First-principles data

r2SCAN meta-GGA gives MnFeTaO6 (P-421m, #113) a ferromagnetic stabilization energy relative to the lowest competing magnetic order of -97 meV per magnetic atom.

r2SCAN+U gives Fe4F13 (C2/m, #12) a ferromagnetic stabilization energy relative to the lowest competing magnetic order of -101.9 meV per magnetic atom.

r2SCAN+U+rVV10 gives SrMn2O4 (Ama2, #40) a ferromagnetic stabilization energy relative to the lowest competing magnetic order of -19 meV per magnetic atom.

r2SCAN meta-GGA predicts that CoB2O4 (Imm2) has a ferromagnetic stabilization energy relative to the lowest competing magnetic order of -35 meV per magnetic atom.

r2SCAN meta-GGA gives Ba3SrCuO5 (Cmcm, #63) a ferromagnetic stabilization energy relative to the lowest competing magnetic order of -76 meV per magnetic atom.

r2SCAN meta-GGA gives iron phosphate (FePO4) (C222, #21) a ferromagnetic stabilization energy relative to the lowest competing magnetic order of -48.2 meV per magnetic atom.

r2SCAN+rVV10 gives NiTcO3 (R-3, #148) (remark: the magnetic order is undecided) a ferromagnetic stabilization energy relative to the lowest competing magnetic order of -228 meV per magnetic atom.

r2SCAN+rVV10 gives gadolinium oxyhydroxide (GdO(OH)) (Pmn21, #31) a ferromagnetic stabilization energy relative to the lowest competing magnetic order of -4.2 meV per magnetic atom.

r2SCAN+rVV10 predicts that iron oxychloride (FeOCl) (P42/m, #84) has a ferromagnetic stabilization energy relative to the lowest competing magnetic order of -325 meV per magnetic atom.

r2SCAN+U gives Co2O(PO4) (C2/c) a ferromagnetic stabilization energy relative to the lowest competing magnetic order of -116 meV per magnetic atom.

r2SCAN meta-GGA predicts that CuV2O6 (I4122) has a ferromagnetic stabilization energy relative to the lowest competing magnetic order of 1 meV per magnetic atom.

r2SCAN+U predicts that Cs2CrO3 (Cmcm, #63) has a ferromagnetic stabilization energy relative to the lowest competing magnetic order of -79.4 meV per magnetic atom.

r2SCAN+rVV10 gives K2Mn2CrS4 (Ibam) a ferromagnetic stabilization energy relative to the lowest competing magnetic order of -355 meV per magnetic atom.

r2SCAN+rVV10 gives Hf3Zr2CoSb3 (P63/mcm, #193) a ferromagnetic stabilization energy relative to the lowest competing magnetic order of -25 meV per magnetic atom.

r2SCAN meta-GGA gives UPt2GaSi (P4/nmm, #129) a ferromagnetic stabilization energy relative to the lowest competing magnetic order of -16 meV per magnetic atom.

r2SCAN meta-GGA predicts that CrVTe2I (Pnma) has a ferromagnetic stabilization energy relative to the lowest competing magnetic order of 14 meV per magnetic atom.